At the optPBE-vdW level, ordered W₀.₅Mo₀.₅ [No. 67] shows a calculated VBM–CBM gap of 0.0 eV.
According to vdW-DF-C09, GaZr₂ [No. 194] (remark: without LO-TO splitting) has a top zone-centre optical mode of 222 1/cm.
According to DFT (PBEsol), ordered Ga₀.₂Al₀.₈N [No. 160] has an elastic constant C13 of 83.22 GPa, an elastic constant C33 of 431.1 GPa, an elastic constant C44 of 99.92 GPa, a ν (Hill average) of 0.256, a Vickers hardness (empirical model) of 17.56 GPa and a longitudinal sound velocity vl (polycrystalline) of 9.583 km s⁻¹.
At the DFT (PBEsol) level, In2AgZn [Pm] shows a longitudinal sound velocity vl (polycrystalline) of 3.280 km s⁻¹, a S-wave velocity of the polycrystalline material of 1.539 km s⁻¹ and a Debye temperature (elastic) of 189.2 K.
According to DFT (r2SCAN), Nb₂WTaP₄ [No. 42] has a calculated VBM–CBM gap of 0.0 eV.
At the HISS level, Ga2Al2AsP2Sb [Cmm2] shows a Vickers hardness (empirical model) of 7.506 GPa, a longitudinal sound velocity vl (polycrystalline) of 5.965 km s⁻¹, a S-wave velocity of the polycrystalline material of 3.469 km s⁻¹ and a Debye temperature (elastic) of 404.6 K.
At the PET-OMat-S (machine-learned potential) level, InAlSb2 [R3m] shows a mean atomic volume of 33 A^3/atom.
At the PET-OMAD-S (machine-learned potential) level, AgCd₂Nb [No. 123] shows an isotropic shear modulus μ (Hill approximation) of 30.64 GPa, an E_VRH of 83.98 GPa, an elastic constant C11 of 177.0 GPa, an elastic constant C12 of 67.75 GPa, an elastic constant C13 of 99.05 GPa and an elastic constant C33 of 107.8 GPa.
According to LAK, HfCo₂Si₂ [No. 139] (+1% biaxial strain in the (110) plane) has a density of states within about 0.2 eV of the Fermi energy of 0.389 states/eV per atom.
According to optB88-vdW, LuSi [Cmcm] (remark: doubtful) has an average Fermi velocity of 4.987 10⁵ m/s.
At the BEEF-vdW level, PbCdSn2Se4 [P2/m] shows a mean atomic volume of 28 A^3/atom.
According to DFT (r2SCAN), La2Cu2GeGa [P-6m2] has a c-axis resistivity–mean free path product of 53.49 10⁻¹⁶ Ω m².